DFT results

Eu2H3F in P-3m1, no. 164 was studied in PBEsol (remark: without LO-TO splitting), where its ω_max(Γ) equals 1164 cm^-1. RuCuCo2Al4 in I4/mmm, no. 139 was studied in PBEsol (remark: without LO-TO splitting), where its ω_max(Γ) equals 392 cm^-1. Within PBEsol, Mg3Cd2ZnS6 in P3m1, no. 156 (remark: without LO-TO splitting) is found to have an ω_max(Γ) of 389 cm^-1. Within MACE-MPA-0 (machine-learned potential), YZr2Al4 in I4/mmm (remark: without LO-TO splitting) is found to have an ω_max(Γ) of 275 cm^-1. MgIrNiGa in F-43m, no. 216 was studied in PBEsol (remark: without LO-TO splitting), where its ω_max(Γ) equals 339 cm^-1. Within PBEsol, Nb2Pd3Ag in P4mm, no. 99 (remark: without LO-TO splitting) is found to have an ω_max(Γ) of 226 cm^-1. Within r2SCAN+D3(BJ), C6H4S4 in P21/c, no. 14 (at 1.5 GPa) (remark: without LO-TO splitting) is found to have an ω_max(Γ) of 3237 cm^-1. Ir5Ag in P4/mmm, no. 123 was studied in optPBE-vdW (remark: without LO-TO splitting), where its ω_max(Γ) equals 191 cm^-1.